A hafnium vacancy in hafnon (HfSiO4) (charge +2, spin 1, about C2 symmetry, nucleus: Si with 4 O at 1.62 to 1.63 Å, 3.38 Å from the atom with the most spin) was studied in HSE06 hybrid DFT (remark: the state is in doubt; the isotropic part lacks core polarization), where its isotropic ²⁹Si hyperfine parameter A_iso equals 1.66 MHz and its ²⁹Si anisotropic hyperfine parameter b (with A∥ = a + 2b) equals -0.29 MHz.
CF2 adsorbed on Mo(110) was studied in rev-vdW-DF2 (remark: some starts fell apart, so it may be short-lived), where its net Bader charge of the adsorbate equals -0.88 e, its adsorption-induced work function change at a coverage of one adsorbate per 1.12 nm² equals 0.08 eV and its highest adsorbate normal-mode frequency (harmonic approximation) equals 841 1/cm.
Within r2SCAN meta-GGA, a cobalt interstitial in alpha-Al2O3 (overall spin moment 3 μB when the defect charge is +2, 2 μB when it is +1) (remark: this method missed its lab check) is found to have a charge-state transition level (+2/+1) referenced to the VBM of 2.60 eV and a charge-state transition level (+2/+1) under the CBM of 4.55 eV.
Within r²SCAN-D4//ωB97X-D3(BJ), gaseous HfCp2F⁻ (singlet, anion of: bis(cyclopentadienyl)fluorohafnium) is found to have an Eel(S = 1) − Eel(S = 0) of 0.23 eV.
Within r2SCAN meta-GGA, the 18 In atoms in amorphous In-Ga-Zn-O (In:Ga:Zn = 1:1:2) (quenched structure 4, no defects) (remark: such values missed their lab check, which had only other elements; a learned potential made the glass) is found to have a mean absolute C_Q(¹¹⁵In) (all sites) of 201 MHz, a magnitude of the ¹¹⁵In quadrupole coupling constant C_Q averaged over the 7 atoms with 5 O nearest neighbors of 240 MHz and a magnitude of the ¹¹⁵In quadrupole coupling constant C_Q averaged over the 9 atoms with 6 O nearest neighbors of 174 MHz.
A surface O atom (bonded to 2 Si, and to Zr of the adsorbate; 1.3 Å below the adsorbate-free surface's top heavy atom) beside intact adsorbed ZrBr4 on α-cristobalite SiO2(101) slab with single (Q3) silanols at a coverage of 4.9 nm⁻² (areal coverage of 0.61 per square nanometer) was studied in r²SCAN ΔSCF on r²SCAN+rVV10 geometries (remark: its lab check passed, but had no case like this), where its BE(O 1s) relative to E_vac of the surface prior to adsorption (single-line experimental calibration) equals 538.83 eV, its binding energy offset of the oxygen 1s photoemission peak from the substrate's own peak equals 0.86 eV, its initial-state contribution to the substrate-referenced oxygen 1s binding-energy shift equals 1.18 eV and its O 1s core-level shift from the substrate line (final-state part only) equals -0.32 eV.
An O atom (bonded to 3 In and 1 Ga; 2.53 Å from the defect) at an O vacancy holding one H (charge -1; as H on metal; the missing O was bonded to 2 In and 1 Zn; nearest metals In at 1.8 Å, In at 1.8 Å, Zn at 2.0 Å, Ga at 3.0 Å and Ga at 3.4 Å) in amorphous phase of InGaZnO4 (3 K/ps quench) was studied in r2SCAN meta-GGA (remark: such values missed their lab check; a learned potential made the glass; metals trap two of the electrons, and in HSE06 such forms are almost never as stable as charge +1), where its electric quadrupole coupling constant C_Q of the O-17 nucleus equals -3.15 MHz and its electric-field-gradient (EFG) asymmetry η equals 0.07.
Within one-shot HSE06 on r²SCAN+rVV10 orbitals and geometries, a free-standing HfO2 slab (parent phase: antipolar orthorhombic Pbca, orientation: (100), cation layers: 4) (Miller indices referred to a 10.0 × 5.2 × 5.0 Å cell, clean surface) (remark: not checked against measurements; it may have no barrier to the lower form; only metastable) is found to have a surface energy per unit area (mean of both faces) of 1.95 J/m² and a relative energy with the bulk monoclinic (P21/c) phase set to zero of 858.3 meV per cation.
Within r²SCAN+rVV10, a gain peak (mostly the Si-H stretch of SiH bonded to two Ge and Si) in the infrared difference spectrum (after less before, reacting groups only, field normal to the surface, 20 cm-1 line width) of the step SiH4(g) → SiH3* + H* (at the two atoms of one dimer (bare Si and bare Si)) on clean Si0.5Ge0.5(001)-2×1 (2.5 nm² cell) (remark: not checked against measurements; this method's intensities are noisy on Si and Ge, and weak ones by twofold or more; the product may have lower forms) is found to have an IR intensity gained per cell (single-line equivalent at equal height) of 13 km/mol.
Within harmonic transition-state theory on r²SCAN+rVV10//rev-vdW-DF2, the reaction CCCCC* → CCCC* + C* on Ni-terminated δ-Ni2Si(100) (axes b < a < c) (remark: the same calculation in rev-vdW-DF2 missed its lab check on barriers) is found to have a log10(kf/s⁻¹) at 200 °C of -0.4, a log10(kf/s⁻¹) at 300 °C of 1.9, a log10(kf/s⁻¹) at 400 °C of 3.6 and a log10 of the reverse rate coefficient in s⁻¹ per surface site at 300 °C, for unit coverages of the reacting species of 5.4.
In on Ti's site in alpha-Ti in P63/mmc was studied in GGA-PBEsol (remark: this method missed its lab check), where its lowest principal elastic dipole moment (positive sign: defect expands the lattice) equals 2.0 eV, its P2, elastic dipole tensor eigenvalue with P1 ≤ P2 ≤ P3 (positive for expansion) equals 2.0 eV and its maximum eigenvalue of the elastic dipole tensor Pij (positive = expansive) equals 4.7 eV.
An F atom (bonded to C; one of 3 alike) of intact adsorbed CF3COOH on (0001) face of ruthenium with 25% of its hcp hollows filled by oxygen in a 2×2 superstructure (areal coverage of 0.99 per square nanometer) was studied in r²SCAN ΔSCF on r²SCAN+rVV10 geometries (remark: not checked against measurements; a charge-transfer final state, so the main line may lie higher), where its ΔEB(F 1s) relative to C-bonded F in CF3COOH gas with the surface's pre-adsorption work function added equals -1.30 eV and its core-hole screening part of the F 1s CLS relative to F bonded to C in an isolated CF3COOH molecule, with the pre-adsorption surface work function added to the binding energy equals -1.56 eV.
a two-atom system of uncharged N and Sr in free space (lowest-energy spin-unrestricted solution found) was studied in scalar-relativistic r²SCAN, where its excess of α over β electrons at an interatomic distance of 0.45 Å equals 1, its excess of α over β electrons at an interatomic distance of 0.5 Å equals 1, its excess of α over β electrons at an interatomic distance of 0.6 Å equals 1, its excess of α over β electrons at an interatomic distance of 0.7 Å equals 1, its excess of α over β electrons at an interatomic distance of 0.8 Å equals 1 and its excess of α over β electrons at an interatomic distance of 0.9 Å equals 1.
Within r²SCAN on r²SCAN+rVV10 geometries, a free-standing (001) slab of polar orthorhombic (Pca21) ZrO2 with 6 cation layers (polar c axis, 3 H2O adsorbed on each surface per 27 Å² cell, surfaces labeled by the as-cut polarization) (remark: not checked against measurements) is found to have an energy of the parent bulk crystal relative to the bulk monoclinic (P21/c) phase of 50.0 meV per cation.
Within LDA on r²SCAN+rVV10 geometries, Ca-for-Ga substitution at the (21-30) 180° domain wall of wurtzite-structure GaN (IDB* model, kink interval 2½ cells, step mechanism: kink motion, charge: -1, wall area per defect: 87 Å²) (remark: not checked against measurements; uncorrected for its images' field, which can attract the wall) is found to have a binding energy of the defect to the domain wall, positive for attraction of 0.212 eV and an abs(ΔE) between the two domains of 0.000 eV.
Within B2GP-PLYP-D3(BJ)//ωB97X-D3(BJ), the gas-phase dissociative ionization e⁻ + ZrF4(NH3) → ZrF3(NH3) + F⁺ + 2 e⁻ (remark: not checked against measurements) is found to have an Eth (thermochemical, 0 K) of 24.15 eV.
ZnO (wurtzite), Ca content 8.33% of cation sites ((0001) growth plane, -1% biaxial strain, disorder represented by a single quasi-random Zn44Ca4O48 supercell) was studied in HSE06 on r²SCAN+rVV10 geometries (remark: this method missed its lab check), where its calculated band-gap energy (counting any defect levels) equals 2.77 eV.
the gas-phase dissociative ionization e⁻ + CoI(CO)2 → Co(CO)2 + I⁺ + 2 e⁻ was studied in r²SCAN-D4//ωB97X-D3(BJ) (remark: not checked against measurements; the double hybrid and the other functionals disagree; includes a large, rough spin-orbit shift), where its Eth (thermochemical, 0 K) equals 13.12 eV.
A nitrogen vacancy in w-AlN (charge +2, spin 1/2, about C3v symmetry, nucleus: Al with 4 N at 1.87 to 1.92 Å, 2.97 Å from the atom with the most spin, mean of 6 alike) was studied in PBEsol on HSE06 geometries, where its integrated spin magnetization in the atom's Voronoi volume equals 0.003 electrons.
A surface Ru atom (bonded to 6 Al and 4 Ru, and to O of the adsorbate; level with the adsorbate-free surface's top heavy atom; one of 4 alike) beside reacted O3 (split into 3 × O (on Al and Ru)) on RuAl(110) (clean surface) (areal coverage of 1.00 per square nanometer) was studied in r²SCAN ΔSCF on r²SCAN+rVV10 geometries (remark: its lab check passed, but had no case like this; its calibration, in a metal, may not carry over; other products may be lower), where its Ru 3d5/2 binding energy (referenced to the Fermi level, calibrated to one measured line) equals 279.01 eV.
substitutional F at the O site in a-InGaZnO with In:Ga:Zn = 2:3:1 (O site, originally CN = 3 with r(O–Ga) = 1.86, 1.87 Å and r(O–In) = 2.30 Å) was studied in HSE06 (relaxed in HSE06) (remark: a learned potential made the glass; not checked against measurements; one site in one model), where its charge-state transition level (+1/-1) under the CBM equals -0.54 eV.
the gas-phase dissociative electron attachment e⁻ + In(EtCp)Me2 → In(EtCp)Me⁻ (rearranged) + CH3 was studied in ωB97M-V//ωB97X-D3(BJ) (remark: not checked against measurements), where its Eth (thermochemical, 0 K) equals 0.76 eV.
Within r2SCAN meta-GGA, H at the Σ3 (112)[1-10] symmetric tilt grain boundary in fcc Ir (one solute atom per 0.72 nm²) (remark: this method missed its lab check) is found to have an E_seg,min (from a bulk Ir interstitial site, negative if bound) of -0.71 eV.
Within optB88-vdW//rev-vdW-DF2, the reaction COOH* → CO* + OH* on Al/Ir-terminated IrAl(110) (remark: not checked against measurements) is found to have an energy change of the surface reaction, each species adsorbed on its own of -0.87 eV.
The reaction P2(g) → P2* (adsorption of a growth species) on clean Si(001)-(2×1) capped with a single atomic layer of As (cell cross-section 2.36 nm² parallel to the surface) was studied in HSE06-D3(BJ)//r²SCAN+rVV10 (remark: not checked against measurements), where its reaction energy for adsorption (negative if exothermic) equals -0.66 eV.
P42/nmc tetragonal Hf0.75Zr0.25O2, Sc on 6.25% of cation sites, compensating O vacancies on 1.56% of O sites (zero pressure, one Hf23Zr7Sc2O63 SQS) was studied in GGA-PBEsol (remark: not checked against measurements), where its tr(ε∞)/3 equals 5.25.
Within RPBE + dilute-defect thermodynamics, tungsten on the aluminum site in Al5W in #182 (crystallographic position 6g, occupied by Al in the ideal crystal) (remark: not checked against measurements) is found to have an effective defect formation energy in the stoichiometric compound at low temperature of 1.89 eV.
Within transition-state theory with Eckart tunneling on PBE0-D3(BJ)//ωB97X-D3(BJ), the gas-phase ligand exchange SnCl4 + Zn(C2H5)2 → Sn(C2H5)Cl3 + Zn(C2H5)Cl (remark: not checked against measurements) is found to have a log₁₀ of the rate coefficient in cm³ molecule⁻¹ s⁻¹ at 100 °C in the high-pressure limit of -16.6, a log₁₀ of the rate coefficient in cm³ molecule⁻¹ s⁻¹ at 200 °C in the high-pressure limit of -16.3, a log₁₀ of the rate coefficient in cm³ molecule⁻¹ s⁻¹ at 300 °C in the high-pressure limit of -16.1 and a log₁₀ of the rate coefficient in cm³ molecule⁻¹ s⁻¹ at 400 °C in the high-pressure limit of -16.0.
Within HSE06-D3(BJ)//r²SCAN+rVV10, the reaction SiH2Cl2(g) → SiHCl2* + H* (dissociative adsorption; SiHCl2 goes to the C atom and H to the Si atom) at an atom of a step's edge and the lower terrace's nearest (bare C and bare Si) on bilayer-stepped 4H-SiC(0001), otherwise H-saturated (cell cross-section 2.62 nm² parallel to the surface) (remark: r2SCAN+rVV10 missed its lab check on barriers; a barrierless path may exist; a lower path may exist) is found to have a transition-state energy relative to the adsorbed state of 0.02 eV, a transition state energy with respect to the isolated reactants of -0.67 eV, a reverse activation barrier Ea(rev) of 3.06 eV and an energetic span of the reaction path (largest rise from any state to a later one) of 0.02 eV.
gaseous CS (name: carbon monosulfide) was studied in PBE0-D3(BJ)//ωB97X-D3(BJ), where its first vertical ionization energy equals 11.33 eV and its adiabatic ionization energy equals 11.28 eV.
Within r2SCAN meta-GGA, an O atom (bonded to 3 In and 1 Ga; 3.00 Å from the defect) at an O vacancy holding two H (charge 0; as two H on metals; the missing O was bonded to 1 In, 1 Ga and 2 Zn; nearest metals In at 1.9 Å, Ga at 2.0 Å, Zn at 2.1 Å, Zn at 2.2 Å and Zn at 3.6 Å) in amorphous In-Ga-Zn oxide (In:Ga:Zn = 2:1:1) (remark: such values missed their lab check; a learned potential made the glass; the sign means little, as η is near 1) is found to have an electric quadrupole coupling constant C_Q of the O-17 nucleus of -2.69 MHz and an electric-field-gradient (EFG) asymmetry η of 0.95.
monoclinic Hf0.5Zr0.5O2 (P21/c) alloyed with Ti at 6.25% of the metal sites (Hf15Zr15Ti2O64 SQS supercell, one configuration, matched to the polar phase's (001) plane at +3% biaxial strain, own lowest-energy orientation) was studied in GGA-PBEsol (remark: not checked against measurements), where its mean static dielectric constant at fixed strain equals 20.9, its εr,⊥ (static, clamped), long axis and twofold axis in the film's plane equals 23.7, its tr(ε∞)/3 equals 5.23, its smallest principal component of the clamped static dielectric tensor equals 17.3, its intermediate principal value of the clamped static dielectric tensor equals 21.6 and its largest principal static εr at constant strain equals 23.9.